DFT results

Co10GeB3 (#225) was studied in r2SCAN+DMFT at 600 K with a fixed double counting, paramagnetic, where its paramagnetic DMFT band gap equals 0.0 eV, its largest DMFT instantaneous on-site magnetic moment (z component) equals 1.50 μB and its largest long-lived local moment along one axis in paramagnetic DMFT equals 0.53 μB.

Within r2SCAN+DMFT at 600 K with a fixed double counting, paramagnetic, TiCoRhIn (#216) (double counting: fixed, bands: r2scan, kelvin: 600) is found to have a paramagnetic DMFT band gap of 0.0 eV, a largest long-lived local moment along one axis in paramagnetic DMFT of 0.66 μB and a largest DMFT instantaneous on-site magnetic moment (z component) of 1.53 μB.

FePd6Au (#12) was studied in r2SCAN+DMFT at 600 K with a fixed double counting, paramagnetic, where its paramagnetic DMFT band gap equals 0.0 eV, its largest DMFT instantaneous on-site magnetic moment (z component) equals 3.19 μB and its largest long-lived local moment along one axis in paramagnetic DMFT equals 3.10 μB.

Within r2SCAN+DMFT at 600 K with a fixed double counting, paramagnetic, Sc3Rh4TiTe4 (#215) (double counting: fixed, bands: r2scan, kelvin: 600) is found to have a paramagnetic DMFT band gap of 0.0 eV, a mass enhancement m*/m from DFT+DMFT of 1.29, a Sommerfeld constant per formula unit calculated within DMFT of 37.3 mJ/(mol K²), a largest long-lived local moment along one axis in paramagnetic DMFT of 0.66 μB and a largest DMFT instantaneous on-site magnetic moment (z component) of 1.60 μB.